Ca2PdAu3Ga4 (space group C222), Ag substituting for Au (4-fold site), 1 in 9 by PBEsol => density of states within about 0.4 eV of the Fermi level 0.421 states/eV per atom